Compound & Space group & Case & Method & Remark & Result & lab value \\
\hline
Hf2Zr5N7 & C2/m & -2.4% biaxial strain in the (010) plane & DFT-PBEsol & - & volume 11.3 Å³/atom & - \\
BAs & P63/mmc & - & GFN1-xTB (tight binding) & - & shear modulus (VRH average) 38.93 GPa; VRH Young's modulus 99.50 GPa; elastic constant C11 399.3 GPa; elastic constant C12 157.9 GPa; elastic constant C13 0.21 GPa; elastic constant C33 24.69 GPa & BAs (cubic, F-43m): shear modulus 128 GPa, Young's modulus 388 GPa (single crystal) \\
trigonal Cd2ZnTe3 & P3m1, no. 156 & -2.4% (0001) biaxial strain & DFT-PBE & - & ε_zz (z normal to the (0001) plane) 1.708 % & - \\
monoclinic LuScFe4O8 & C2/m, no. 12 & - & PET-OMat-S (machine-learned potential) & not the ground state & shear modulus (VRH average) 51.89 GPa; VRH Young's modulus 138.8 GPa & - \\